Ba2Cu2HfSe5 [C2/m], hole transport; r2SCAN + spin-orbit coupling (remark: The undoped crystal's own electrons and holes change the coefficient by 10 μV/K or more up to 10¹⁸ per cm³ at 300 K, up to 10¹⁹ at 600 K and up to 10²⁰ at 900 K, and the second set's often at heavier doping and lower temperature too. Those values, of which some even have their sign reversed, hang on the gap, and on giving electrons and holes the same relaxation time. r2SCAN usually makes a gap too narrow. HSE06 gives these bands a gap of 0.67 eV); Seebeck coefficient α for a doping density of 1e+18/cm³ at 600 K -61 μV K⁻¹; Seebeck coefficient α for a doping density of 1e+19/cm³ at 600 K 118 μV K⁻¹; Seebeck coefficient α for a doping density of 1e+20/cm³ at 600 K 198 μV K⁻¹; Seebeck coefficient α for a doping density of 1e+21/cm³ at 600 K 93 μV K⁻¹
InPO4·H2O [P-1], hole transport; HSE06 + spin-orbit coupling (remark: The holes are so heavy that they may hop rather than move in bands, which the calculation assumes); Seebeck coefficient α for a doping density of 1e+18/cm³ at 600 K 796 μV K⁻¹; Seebeck coefficient α for a doping density of 1e+19/cm³ at 600 K 597 μV K⁻¹; Seebeck coefficient α for a doping density of 1e+20/cm³ at 600 K 399 μV K⁻¹; Seebeck coefficient α for a doping density of 1e+21/cm³ at 600 K 202 μV K⁻¹